{"compound": "Ti-substituted Σ5 (210)[001] STGB (Al site) of CsCl-type NiAl", "system": "2.73 solute atoms per nm²", "method": "DFT (r2SCAN)", "shortest Ti-Ni distance [Å]": 2.45, "shortest Ti-Al distance [Å]": 2.87, "Bader charge of the Ti solute [e]": 1.37, "expansion normal to the boundary, relative to the clean one [Å]": 0.01}
{"compound": "Al7BN8", "space_group": "#8", "system": "Mn incorporated on the B sublattice (MnB), an ordered alloy", "method": "hybrid DFT (HSE06)", "distance from the Mn atom to its nearest neighbour, N (charge -1) [Å]": 2.08, "displacement of the Mn atom from the lattice site (charge -1) [Å]": 0.09}
{"compound": "ZrSi2", "space_group": "#63", "system": "interstitial C (C_i), most stable site, C taken from CH4 with release of H2", "method": "RPBE on rescaled r²SCAN geometries", "remark": "not checked against measurements", "solution energy (without zero-point energy) [eV]": 4.01, "solution energy (with zero-point energy from r2SCAN) [eV]": 3.48}
{"compound": "amorphous phase of In-Ga-Zn-O with 1:3:6 cation stoichiometry", "system": "H atom (neighbours Zn at 1.65 Å (which has 3 O), Zn at 1.66 Å (3 O); nearest O at 2.59 and 2.65 Å) at an O vacancy holding one H (charge -1; as H on metal; the missing O was bonded to 1 In, 1 Ga and 2 Zn; nearest metals Zn at 1.9 Å, Zn at 2.0 Å, Ga at 2.0 Å, In at 2.2 Å and Zn at 2.8 Å)", "method": "DFT (r2SCAN)", "remark": "such values missed their lab check, which had only other elements; a learned potential made the glass; it may ionize in a larger cell; metals trap two of the electrons, and in HSE06 such forms are almost never as stable as charge +1", "quadrupole coupling C_Q of ²H [MHz]": 0.089, "field-gradient asymmetry η": 0.10}
{"compound": "aqueous [Ce(H3SiO4)(OH)(H2O)6]²⁺", "system": "square antiprismatic, singlet, ligand bound by 1 O, protonated at O ×3; ligand, in any protonation state: silicate", "method": "ωB97M-V/SMD//B3LYP-D4 with no outer waters", "intrinsic atomic orbital charge on Ce [e]": 1.41, "intrinsic atomic orbital charge on the H3SiO4 ligand [e]": -0.29, "intrinsic atomic orbital charge on the hydroxide ligand [e]": -0.22, "mean intrinsic atomic orbital charge per water ligand [e]": 0.18, "intrinsic atomic orbital charge on the most positive H [e]": 0.434}
{"compound": "reaction RhCl(CO)* → RhCl* + CO* on Si-terminated MnP-type RhSi(011) (axes b < a < c) precovered with 3.8 Cl per nm²", "system": "1.58 nm² cell", "method": "rev-vdW-DF2", "remark": "this method missed its lab check on clean surfaces' barriers; the barrier may be too high, as the path starts above the reactants' lowest state; the saddle has no imaginary mode on a rigid slab", "activation barrier from the adsorbed reactant [eV]": 1.06, "reverse activation barrier from the separately adsorbed products [eV]": 0.78}
{"compound": "CH3-functionalized amorphous SiO2 (4.1 Si-CH3 per nm²)", "system": "one impact of a neutral 25 eV Ar atom, incident along the normal, aimed at a point 0.1 Å from the middle of the widest gap between the top atoms, on a line that passes 1.83 Å from O 1.7 Å below the top and 1.53 Å from O 2.5 Å below the top, slab at 0 K", "method": "PBEsol molecular dynamics", "remark": "not checked against measurements; one trajectory, not a mean; a learned potential made the glass", "greatest depth of the Ar (below the host's highest atom, negative above it) [Å]": 2.96, "greatest recoil energy of any of the slab's atoms [eV]": 5.56}
{"compound": "amorphous-phase TeO2", "system": "reaction Te-O + NH3 → Te-NH2 + H-O of one molecule with one Te-O bond, at one 2.12 Å bond picked for a low product, with the attacked Te bonded to 4 O, and the leaving O to 2 Te at an angle of 141° to the bond", "method": "PBE0-D3(BJ) on r²SCAN+rVV10 geometries", "remark": "barely checked against measurements; a learned potential made the glass; other bonds change too; probably about 0.2 eV too low, to judge by coupled cluster on molecules; the highest of 2 saddles", "activation barrier (from the molecule's lowest state beside the bond) [eV]": 0.06}
{"compound": "a-In-Ga-O (cation ratio In:Ga = 2:1)", "system": "O atom (neighbours In at 2.10 Å (which has 6 O), In at 2.12 Å (5 O), In at 2.21 Å (6 O), Ga at 2.29 Å (5 O)), defect-free, quenched sample 5, 1 eV broadening, energy scale calibrated to ZnO's measured peak", "method": "LAK with a full core hole on r²SCAN geometries", "remark": "not checked against measurements; a learned potential made the glass", "peak cross-section of the O K-edge absorption (1st of 4 peaks) [Mb]": 1.15, "peak cross-section of the O K-edge absorption (2nd of 4 peaks) [Mb]": 0.63, "peak cross-section of the O K-edge absorption (3rd of 4 peaks) [Mb]": 0.69, "peak cross-section of the O K-edge absorption (4th of 4 peaks) [Mb]": 0.54}
{"compound": "Ge–O bond cleavage of the Ge(GeH3)2(OH)–OGeH3 cluster (native GeOx model) by HCl in water", "system": "3 further explicit waters, etchant at 1 mol/L, its parts already together, associative path", "method": "ωB97M-V/C-PCM//B3LYP-D4", "remark": "this method missed its lab check", "Gibbs energy of the reactant complex relative to the separated reactants (25 °C) [kJ/mol]": 10.7, "Gibbs energy of the first transition state relative to the separated reactants (Ge-Cl forms and H transfer, 25 °C) [kJ/mol]": 11.7, "Gibbs energy of the intermediate relative to the separated reactants (adduct, 25 °C) [kJ/mol]": -0.2, "Gibbs energy of the product complex relative to the separated reactants (25 °C) [kJ/mol]": -1.1}
{"compound": "gas-phase abstraction Rh(EtCp)(chd) + H → Rh(cyclo[CH2CHCHCHCHCH])(EtCp) + H2", "system": "chd: 1,3-cyclohexadiene", "method": "PW6B95-D3(BJ)//ωB97X-D3(BJ)", "remark": "the same calculation in ωB97M-V missed its lab check on activation energies", "activation enthalpy at 298 K (from separated reactants, doublet path) [kJ/mol]": -0.8}
{"compound": "a-Ga-Zn-O (cation ratio Ga:Zn = 5:1)", "system": "Ga atom (bonded to 5 O; to 4 O without the defect; 3.48 Å from the defect) at an O vacancy (charge +2; the missing O was bonded to 3 Ga; nearest metals Ga at 1.8 Å, Ga at 1.9 Å, Ga at 2.6 Å, Ga at 3.2 Å and Ga at 3.3 Å)", "method": "HSE06 on r²SCAN geometries", "remark": "such values missed their lab check; a learned potential made the glass; includes a lasting rearrangement of the glass", "quadrupole coupling C_Q of ⁷¹Ga [MHz]": -16.1}